Simulation summary

| Crystal | Symmetry | Case | Method | Result |
|---|---|---|---|---|
| rhombohedral Ca2AuO2Cl | R-3m | - | DFT-LDA | C33 127.4 GPa; C44 17.68 GPa; ν (Hill average) 0.356; polycrystalline P-wave velocity 4.435 km/s; S-wave velocity of the polycrystalline material 2.096 km/s; Debye temperature from elastic constants 269.6 K |
| trigonal TiW3S4Se4 | P3m1 | - | rVV10 | C33 54.62 GPa; C44 10.39 GPa; ν (Hill average) 0.262 |
| V2Co | I4/mcm | - | r2SCAN meta-GGA | C33 390.2 GPa; C44 73.61 GPa; ν (Hill average) 0.366; polycrystalline P-wave velocity 6.551 km/s; S-wave velocity of the polycrystalline material 3.008 km/s; Debye temperature from elastic constants 436.0 K |
| tetragonal La2Ni4P3 | I-4m2 | - | r2SCAN meta-GGA | C33 230.1 GPa; C44 63.77 GPa; ν (Hill average) 0.288; polycrystalline P-wave velocity 5.693 km/s; S-wave velocity of the polycrystalline material 3.104 km/s; Debye temperature from elastic constants 406.3 K |
| rhombohedral MgTiCl6 | R-3 | - | r2SCAN meta-GGA | C33 70.88 GPa; C44 26.95 GPa; ν (Hill average) 0.184; polycrystalline P-wave velocity 4.732 km/s; S-wave velocity of the polycrystalline material 2.946 km/s; Debye temperature from elastic constants 341.6 K |
| rhombohedral MgAlInHfO6 | R3 | - | DFT (PBEsol) | C33 261.1 GPa; C44 73.45 GPa; ν (Hill average) 0.303; polycrystalline P-wave velocity 6.605 km/s; S-wave velocity of the polycrystalline material 3.514 km/s; Debye temperature from elastic constants 525.9 K |
| hexagonal Nb4Zn3 | P6/mmm | - | r2SCAN meta-GGA | C33 318.7 GPa; C44 90.57 GPa; ν (Hill average) 0.243; polycrystalline P-wave velocity 6.042 km/s; S-wave velocity of the polycrystalline material 3.522 km/s; Debye temperature from elastic constants 461.0 K |
| tetragonal Rh3CuAl4 | P4/mmm | - | DFT (PBEsol) | C33 270.4 GPa; C44 118.2 GPa; ν (Hill average) 0.275; polycrystalline P-wave velocity 6.496 km/s; S-wave velocity of the polycrystalline material 3.616 km/s; Debye temperature from elastic constants 509.0 K |
| tetragonal NbPSe | P4/nmm | - | r2SCAN meta-GGA | C33 33.98 GPa; C44 7.54 GPa; ν (Hill average) 0.283 |
| MgYRh2Sn2 | P-3m1 | - | r2SCAN meta-GGA | C33 123.2 GPa; C44 47.83 GPa; ν (Hill average) 0.304; polycrystalline P-wave velocity 4.515 km/s; S-wave velocity of the polycrystalline material 2.398 km/s; Debye temperature from elastic constants 293.6 K |
| YAgTe2 | P-3m1 | - | r2SCAN meta-GGA | C33 84.70 GPa; C44 14.88 GPa; ν (Hill average) 0.338; polycrystalline P-wave velocity 3.422 km/s; S-wave velocity of the polycrystalline material 1.692 km/s; Debye temperature from elastic constants 184.3 K |
| tetragonal TiZnPb2 | P4/mmm | - | WC | C33 121.0 GPa; C44 22.64 GPa; ν (Hill average) 0.379; polycrystalline P-wave velocity 3.099 km/s; S-wave velocity of the polycrystalline material 1.367 km/s; Debye temperature from elastic constants 165.0 K |
| TiSn2NbSe8 | P3m1 | on the lattice of TiSn2NbS8 | rVV10 | C33 106.9 GPa; C44 23.82 GPa; ν (Hill average) 0.311 |
| tetragonal Sc4FeZn3 | P4/mmm | - | DFT (PBEsol) | C33 118.0 GPa; C44 61.69 GPa; ν (Hill average) 0.285; polycrystalline P-wave velocity 5.422 km/s; S-wave velocity of the polycrystalline material 2.972 km/s; Debye temperature from elastic constants 383.1 K |
| tetragonal YTiGe | P4/nmm | - | r2SCAN meta-GGA | C33 156.1 GPa; C44 58.35 GPa; ν (Hill average) 0.250; polycrystalline P-wave velocity 5.497 km/s; S-wave velocity of the polycrystalline material 3.174 km/s; Debye temperature from elastic constants 380.2 K |
| tetragonal Ti4NbMoNi2 | P4/mmm | - | HSE06 hybrid DFT | C33 261.9 GPa; C44 51.45 GPa; ν (Hill average) 0.354; polycrystalline P-wave velocity 5.789 km/s; S-wave velocity of the polycrystalline material 2.754 km/s; Debye temperature from elastic constants 374.9 K |
| rhombohedral ScCo2Ga4 | R-3m | - | DFT (PBEsol) | C33 194.9 GPa; C44 45.78 GPa; ν (Hill average) 0.335; polycrystalline P-wave velocity 5.177 km/s; S-wave velocity of the polycrystalline material 2.581 km/s; Debye temperature from elastic constants 355.2 K |
| tetragonal NiPd2Co | I4/mmm | - | DFT (PBEsol) | C33 281.3 GPa; C44 131.4 GPa; ν (Hill average) 0.305; polycrystalline P-wave velocity 5.585 km/s; S-wave velocity of the polycrystalline material 2.957 km/s; Debye temperature from elastic constants 422.3 K |
| CdSc2O4 | P-42m | - | HSE06 hybrid DFT | C33 95.51 GPa; C44 33.37 GPa; ν (Hill average) 0.359 |
| tetragonal Zn4SSeTe2 | P-4m2 | - | DFT (PBEsol) | C33 80.48 GPa; C44 35.43 GPa; ν (Hill average) 0.303; polycrystalline P-wave velocity 4.199 km/s; S-wave velocity of the polycrystalline material 2.233 km/s; Debye temperature from elastic constants 256.6 K |
| tetragonal Ta3B2 | P4/mbm | - | DFT (PBEsol) | C33 493.6 GPa; C44 215.9 GPa; ν (Hill average) 0.210; polycrystalline P-wave velocity 5.982 km/s; S-wave velocity of the polycrystalline material 3.626 km/s; Debye temperature from elastic constants 515.6 K |
| La2SiO2 | I4/mmm | - | DFT (PBEsol) | C33 78.26 GPa; C44 18.31 GPa; ν (Hill average) 0.294; polycrystalline P-wave velocity 4.270 km/s; S-wave velocity of the polycrystalline material 2.307 km/s; Debye temperature from elastic constants 276.5 K |
| tetragonal SnGeO4 | I-4 | - | r2SCAN meta-GGA | C33 28.87 GPa; C44 11.18 GPa; polycrystalline P-wave velocity 3.083 km/s; S-wave velocity of the polycrystalline material 1.729 km/s; Debye temperature from elastic constants 215.2 K |
| HfZr7C4N | R3m | - | DFT (PBEsol) | C33 291.6 GPa; C44 84.42 GPa; ν (Hill average) 0.242; polycrystalline P-wave velocity 6.452 km/s; S-wave velocity of the polycrystalline material 3.762 km/s; Debye temperature from elastic constants 500.3 K |